DFT results

Calculations on Cd4BeS5 (I-4, No. 82) with HSE06 hybrid DFT yield a calculated VBM–CBM gap of 2.6 eV.

Calculations on In4Se5S (P1) with HSE06 hybrid DFT yield a calculated VBM–CBM gap of 1.6 eV.

With r2SCAN meta-GGA, we obtain for NiGeTeO6 (P4_2nm, No. 102) a calculated VBM–CBM gap of 1.0 eV.

Calculations on CaInIO6 (P-31c, No. 163) (start: r²SCAN) with GW (G₀W₀@r2SCAN) yield a calculated VBM–CBM gap of 5.0 eV.

Calculations on Sm2As4O9 (P-1, No. 2) with HSE06 hybrid DFT (remark: 4f levels left out) yield a calculated VBM–CBM gap of 4.5 eV.

With HSE06 hybrid DFT, we obtain for ordered Mg0.8Zn0.2Se (R3m, No. 160) a calculated VBM–CBM gap of 3.0 eV.

As measured, AgSbSe2 (Fm-3m) has a band gap of 0.58 eV (298 K). With HSE06 with spin-orbit coupling, we obtain for AgSbSe2 (R-3m) a calculated VBM–CBM gap of 0.2 eV.

With HSE06 hybrid DFT, we obtain for Mn2AlCr3S8 (R-3m, No. 166) a calculated VBM–CBM gap of 2.3 eV.

With r2SCAN+rVV10, we obtain for Zr5W (P-6m2, No. 187) a calculated VBM–CBM gap of 0.0 eV.

With r2SCANh, we obtain for Ca5Sb2Te2 (Cmce, No. 64) a calculated VBM–CBM gap of 1.5 eV.

With HSE06 hybrid DFT, we obtain for Al32SbN31 (P-43m) a calculated VBM–CBM gap of 2.2 eV.

Calculations on SrSbO2Cl (Cmcm, No. 63) with HSE06 hybrid DFT yield a calculated VBM–CBM gap of 4.2 eV.

Calculations on CaGd2Te4 (P2/m, No. 10) with HSE06 hybrid DFT yield a calculated VBM–CBM gap of 1.2 eV.

Calculations on LiScS2 (R-3m, No. 166) with HSE06 hybrid DFT yield a calculated VBM–CBM gap of 2.5 eV.

With r2SCANh, we obtain for WCr11Si24 (F222) a calculated VBM–CBM gap of 1.1 eV.

With r2SCAN meta-GGA, we obtain for Mg3Ni4Si4N3 (I4/mmm) a calculated VBM–CBM gap of 0.0 eV.